Calculated properties

K2TaNbO6 (Imm2) by RPA@r²SCAN => alloy formation enthalpy from the Amm2 parent compounds KNbO3 and KTaO3 -0.041 meV atom⁻¹